DFT results

At the PBE level, wurtzite cadmium(II) sulfide (P6₃mc, hexagonal) shows an orientationally averaged effective hole mass (harmonic average) of 0.334 mₑ. Experimentally, it has a hole mass of 0.8 m_e (density-of-states).
At the PBE level, Cu₂ScGaO₄ (P-3m1, trigonal) (remark: doubtful) shows an orientationally averaged effective hole mass (harmonic average) of 1.338 mₑ.
At the r2SCAN+rVV10 level, alpha-cristobalite silicon dioxide shows an orientationally averaged effective hole mass (harmonic average) of 1.996 mₑ.
According to PBE+D3(BJ), ordered MgCl₁.₅Br₀.₅ (P3m1, trigonal) has an orientationally averaged effective hole mass (harmonic average) of 0.863 mₑ, a Voigt–Reuss–Hill shear modulus of 12.64 GPa, a polycrystalline Young's modulus (Hill) of 31.82 GPa, a C11 of 70.55 GPa and a C12 of 18.67 GPa.